Calculated properties

| formula | case | method | remark | defect-induced change in the 2p binding energy of one silicon atom 6.0 Å from the center of the defect (initial-state model, relative to the perfect crystal) [eV] |
|---|---|---|---|---|
| diamond cubic Si | Sb_Si-F_i pair, q = 0 | r²SCAN | such values missed their lab check; one k-point can split like atoms by about 0.3 eV; the frozen core may make Si's shifts 10 to 20% too large | -0.19 |